Computed values

an As vacancy near the HfO$_{2}$/Ga-terminated GaAs(001) interface (depth 4.7 Å into GaAs from interface 1 (top cation-terminated GaAs(001)/HfO$_{2}$ interface), bonded to 4 Ga) was studied in HISS (remark: one site in one model; a metastable level in HSE06; the same calculation in HSE06 missed its lab check), where its +3/+2 CTL relative to the GaAs VBM equals 0.15 eV and its +1/0 CTL relative to the GaAs VBM equals 0.96 eV.
Within HSE, an As vacancy with added H near the interface of Al2O3 on Ga-terminated GaAs(001) (1.7 Å into the GaAs from interface 1, the upper cation-terminated (001) face of GaAs against Al2O3) (remark: one site in one model; a metastable level; includes a wider rearrangement of the stack; its depth differs with its charge; this method missed its lab check) is found to have a -1/-2 CTL relative to the GaAs VBM of 0.90 eV.
Within r²SCAN, an As-vacancy defect near the interface of pseudomorphically strained Al$_{0.25}$Ga$_{0.75}$As on GaAs(001) (z = 2.1 Å into Al$_{0.25}$Ga$_{0.75}$As, with z = 0 at interface 1, site surrounded by 1 Al and 3 Ga nearest neighbours) (remark: one site in one model; one charge is only metastable; the same calculation in HSE06 missed its lab check) is found to have a +3/+2 CTL relative to the GaAs VBM of -0.22 eV, a +3/+1 CTL relative to the GaAs VBM of -0.33 eV and a +2/+1 CTL relative to the GaAs VBM of -0.45 eV.